[LDA] Ge6S3Se2Te in #12 (remark: doubtful: it includes the strain energy of another functional's geometry): formation enthalpy = -0.21 eV/atom
[BEEF-vdW] Sc2InYN4 in #99: formation enthalpy = -1.24 eV/atom
[TPSS] Ti3Mo2Zn in P4/mmm: formation enthalpy = -0.14 eV/atom
[LDA] RhNiAl2 in #65 (remark: doubtful: it includes the strain energy of another functional's geometry): formation enthalpy = -0.84 eV/atom
[PBEsol] In4Al2PSb5 in P3m1: formation enthalpy = -0.06 eV/atom
[MS-PBEl] PdCuZnAl in #99: formation enthalpy = -0.50 eV/atom
[SG4] Y2Si2CN6 in #71 (remark: doubtful: it includes the strain energy of another functional's geometry): formation enthalpy = -0.78 eV/atom
[PBEsol+SOC] Ag2Al2S3Se in C2 (remark: doubtful: it includes the strain energy of another functional's geometry): formation enthalpy = -0.70 eV/atom